* cubic Nb [Im3̄m], Sc dissolved: optB86b-vdW on r²SCAN geometries (remark: the same calculation in r2SCAN missed its lab check on differences between solutes) equilibrium activation enthalpy of vacancy-assisted diffusion, with its most stable site as the zero of energy 2.98 eV
* cubic Rh [Fm3̄m], K dissolved: PBEsol on r²SCAN geometries (remark: the same calculation in r2SCAN missed its lab check on differences between solutes) equilibrium activation enthalpy of vacancy-assisted diffusion, with its most stable site as the zero of energy 3.35 eV
* cubic Ag [Fm3̄m], Na dissolved: RPBE on r²SCAN geometries (remark: the same calculation in r2SCAN missed its lab check on differences between solutes) equilibrium activation enthalpy of vacancy-assisted diffusion, with its most stable site as the zero of energy 1.06 eV
* hexagonal Re [P6₃/mmc], Zr dissolved: RPBE on r²SCAN geometries (remark: the same calculation in r2SCAN missed its lab check on differences between solutes) equilibrium activation enthalpy of vacancy-assisted diffusion, with its most stable site as the zero of energy 4.14 eV